DFT results

Compound, Symmetry, expt., Functional, Result
Rh₂NiMg₃, "Cmmm, #65", -, r²SCAN, calculated bandgap 0.00 eV
TaAc₂NaS₆, "R-3, #148", -, r2SCAN+rVV10, Ac 6d electron count per atom (filled states) 1.7; Ac 5f electron count per atom (filled states) 0.4; occupied Ac 5f band center relative to the valence band maximum -2.72 eV; Ta 5d electron count per atom (filled states) 3.4; S 3p electron count per atom (filled states) 4.7; occupied S 3p band center relative to the valence band maximum -2.37 eV
CsRb2PdCl5, P4/mbm, -, r2SCAN+rVV10, formation energy from the elements -1.82 eV/atom
Sn₃Sc₅S, "P6₃/mcm, #193", -, r²SCAN, average net Bader charge per Sc atom 1.48 e; average net Bader charge per Sn atom -1.96 e; average net Bader charge per S atom -1.53 e
Al₃Fe₇, "C2/m, #12", -, r²SCAN, volume per atom 12.3 Å³ per atom
Al₄Ru₅Mn, "P4/mmm, #123", -, r²SCAN, minimum Ru–Al interatomic distance 2.56 Å; minimum Mn–Ru interatomic distance 2.57 Å
Zn₂Pd₂Zr, "C2/m, #12", -, r²SCAN, average Bader volume of Zr 13.5 Å3; average Bader volume of Pd 18.6 Å3; average Bader volume of Zn 13.8 Å3
C10H11NTe, P-1, -, r2SCAN+rVV10, calculated Eg^dir (with SOC) 3.06 eV
V₃Sc₂O₈, "P-1, #2", -, r2SCAN+U, spacing between the uppermost valence band and the next one of like spin 0.08 eV
BaAsN, "P-6m2, #187", -, r2SCAN+rVV10, modulus of rigidity 15.6 GPa; modulus of elasticity 41.4 GPa; ν 0.33; ρ 4.82 g/cc; bulk modulus 40.8 GPa; universal anisotropy index A^U 2.8
SnRhCoZr, "F-43m, #216", -, r²SCAN, calculated bandgap 0.00 eV
Cu₅Pd₄Sb, "P-1, #2", -, r²SCAN, Pd 4d electron count per atom (filled states) 9.4; barycentre of the filled part of the Pd 4d band referenced to the Fermi energy -3.20 eV; Cu 3d electron count per atom (filled states) 9.8; barycentre of the filled part of the Cu 3d band referenced to the Fermi energy -2.58 eV; Sb 5s electron count per atom (filled states) 1.6; barycentre of the filled part of the Sb 5s band referenced to the Fermi energy -10.43 eV
ZrUNaSe₄, "Imma, #74", -, r2SCAN+rVV10, magnitude of the U spin magnetic moment with spin-orbit coupling 2.30 μ_B; magnitude of the Zr spin magnetic moment with spin-orbit coupling 0.21 μ_B; total spin magnetic moment with spin-orbit coupling 2.86 μB per formula unit
fairfieldite (Ca₂Mn(PO₄)₂·2H₂O), -, -, r2SCAN+U, Mn 3d electron count per atom (filled states) 5.2; occupied Mn 3d band center relative to the valence band maximum -1.99 eV; H 1s electron count per atom (filled states) 0.4; occupied H 1s band center relative to the valence band maximum -8.13 eV; P 3p electron count per atom (filled states) 1.0; occupied P 3p band center relative to the valence band maximum -5.77 eV
Hf3FeN, Cmcm, -, r²SCAN, formation energy from the elements -0.87 eV/atom
Zn₈NiSc₃, "R3m, #160", -, r²SCAN, K0 94 GPa
LaY3Ru, Cm, -, r²SCAN, C44 25.5 GPa; C55 13.8 GPa; C66 26.0 GPa; C15 -3.6 GPa; C25 -0.9 GPa; C35 8.2 GPa
K2Pt(NO2)4Cl2, P21/c, "K2Pt(NO2)4Cl2 (phase not stated): refractive index 1.73 (single crystal, middle principal value, isomer with Cl trans to Cl)", r2SCAN shifted to the HSE06 gap, refractive index nb at 589 nm 1.86; n at 589 nm along the indicatrix axis 39° from the crystallographic c axis 1.89; real part of the refractive index at 589 nm with the electric field 12° off the a axis 2.06
Li2PtIn, F-43m, -, r²SCAN, N(EF) 0.34 per eV per atom
Mg5Au3, P63/mcm, -, r²SCAN, absorption cross section per unit volume of a small sphere in water from 400 to 700 nm 13 μm²/μm³; absorption cross section per unit volume of a small sphere in water from 700 to 1350 nm 1.9 μm²/μm³
CuFeS4, P2/m, -, r²SCAN, real relative permittivity (n² − k²) at 633 nm 8.0; Im(ε) at 633 nm 9.4
NaCa2Si3O8(OH), P-1, -, r²SCAN, electron mass parallel to the b-axis 0.47 m_e; conduction-band effective mass at 17° from [10−1] 0.48 m_e; conduction-band effective mass at 12° from [101] 0.51 m_e
Ga₇Mn₅Zr, "Imm2, #44", -, r²SCAN, N(EF) 0.43 per eV per atom
SrCa3Au4, P4/mmm, -, r²SCAN, ωp 6.01 eV; square root of the mean-square Fermi velocity 7.18 ×10⁵ m/s; λ × ρ0 10.5 ×10⁻¹⁶ Ω m²; min. plasma freq. 5.98 eV; maximum Drude plasma frequency 6.02 eV; ρλ along the most favorable axis 10.5 ×10⁻¹⁶ Ω m²
Ni₃Co₅, "I-4m2, #119", -, r²SCAN, Co 3d projected DOS at the Fermi level (states/eV per Co atom) 0.71; Ni 3d projected DOS at the Fermi level (states/eV per Ni atom) 0.55
Au₂Ag₄Pd₃, "C2/m, #12", -, r²SCAN, Fermi-level DOS including spin-orbit effects 0.25 per eV per atom
Zr₂ScAs₃, "C2/m, #12", -, r²SCAN, Sc 3d projected DOS at the Fermi level (states/eV per Sc atom) 0.41; Zr 4d projected DOS at the Fermi level (states/eV per Zr atom) 0.67; As 4s projected DOS at the Fermi level (states/eV per As atom) 0.003; As 4p projected DOS at the Fermi level (states/eV per As atom) 0.078
KMn2O4, P-1, -, r2SCAN+U, conduction-band effective mass 14° off the bc-plane normal 0.99 m_e; electron effective mass at 14° from the b axis 1.5 m_e
V₂SrSbO₈, "C2/m, #12", -, r2SCAN+U, V 3d electron count per atom (filled states) 3.0; barycentre of the filled part of the V 3d band referenced to the Fermi energy -5.80 eV; Sb 5s electron count per atom (filled states) 0.9; barycentre of the filled part of the Sb 5s band referenced to the Fermi energy -9.01 eV; Sb 5p electron count per atom (filled states) 1.1; barycentre of the filled part of the Sb 5p band referenced to the Fermi energy -7.74 eV
C₁₃H₁₁N₃O₅, "P2₁, #4", -, r2SCAN+rVV10, average net Bader charge per C atom 0.31 e; average net Bader charge per H atom 0.17 e; average net Bader charge per O atom -0.84 e; average net Bader charge per N atom -0.54 e
PtPdMg, "Pnma, #62", -, r²SCAN, N(EF) 0.35 per eV per atom
SnCuCe₃S₇, "P6₃, #173", "density 5.059 g/cm³ (hexagonal, calculated from X-ray cell)", r²SCAN, modulus of rigidity 24.9 GPa; modulus of elasticity 64.8 GPa; ν 0.30; ρ 4.95 g/cc; bulk modulus 50.5 GPa; universal anisotropy index A^U 2.6